Within DFT-PBEsol, Ag-site Au (site 2 of 3) in Ag₅Cu₃ (space group P4/mmm, No. 123) (1 in 20) is found to have a mean density of states in a window of roughly ±0.4 eV centred on E_F of 0.288 states/eV per atom.
Within MACE-MPA-0 (machine-learned potential), Ti₄Ni₂Al₅ (space group P2/m, No. 10) (remark: doubtful: it relaxed to a cell whose proportions differ from the given one's by over 8%) is found to have a Hill shear modulus of 54.08 GPa, a VRH-averaged elastic modulus E of 139.9 GPa, an ω_max(Γ) of the simulation cell of 357.2 cm^-1, a Poisson's ratio (Voigt–Reuss–Hill average) of 0.294, a v_L (polycrystal) of 6.472 km/s and a speed of sound (shear waves, polycrystal) of 3.498 km/s.